First-principles data

compound, space group, system, method, remark, result, expt.
hcp Ti, "P63/mmc, #194", Co–vacancy pair moving on the Ti sublattice, r2SCAN meta-GGA, "The search reached its limit of time before it had tried every likely hop, so a lower path is likelier than usual", 3D migration barrier 0.90 eV; highest saddle-point energy for solute jumps 0.90 eV; Q (diffusion) 2.98 eV; vacancy formation energy (VFE) 2.34 eV; impurity-vacancy binding energy (positive for attraction) 0.26 eV, "Ti (β, Im-3m): activation energy of diffusion 1.34 eV (for Co, below about 1200 C, radioactive tracer)"
m-HfO2, -, W(Hf)–La(Hf) complex, r2SCAN meta-GGA, some electrons of La_Hf–W_Hf(-4) may be the host's own; some electrons of W_Hf(-3) may be the host's own, E_bind (> 0 is attractive) for La(Hf)^{-} + W(Hf)^{3-} -> (La(Hf)–W(Hf))^{4-} 0.25 eV, -
anatase TiO2, -, N(O)–Al(Ti) complex, HSE06 hybrid DFT, Al_Ti–N_O(+6) may not be converged, transition level (6+/4+) above Ev 1.87 eV; transition level (6+/4+) below Ec 1.78 eV, -
Sr6Y2Al4O15, C2, "Y on Sr's site, site 2b at 0 0.94 0.5, in the growth that favours it most", r2SCAN with HSE06 band edges, further charges may be stable, energy of defect formation with the Fermi level at the gap centre -0.92 eV, -
orthorhombic Zr2WO4(PO4)2, -, Zr(i), HSE06 hybrid DFT, -, transition level (4+/3+) above Ev 3.19 eV; transition level (4+/3+) below Ec 2.08 eV; triple donor level (3+/2+) above Ev 3.93 eV; triple donor level (3+/2+) below Ec 1.35 eV, -
Ba4InO, "Cmcm, #63", "(010) surface, outermost layer 2 Ba, subsurface In", r2SCAN+rVV10, -, vertical relaxation of surface barium (negative towards the centre of the slab) 0.08 Å, -
HoIn3, "Pm-3m, #221", "(110) surface, outermost layer 2 In, subsurface HoIn and, on the other side, outermost layer HoIn, subsurface 2 In", r2SCAN meta-GGA, -, γ_avg 0.92 J/m²; mean direction-averaged surface stress (tensile positive) 1.3 N/m, -
NdPS, Pnma, "Cl on S's site, site 4c at 0.48 0.25 0.69", HSE06 hybrid DFT, 4f levels left out, donor level (+/0) above Ev 0.75 eV; donor level (+/0) below Ec 0.02 eV, -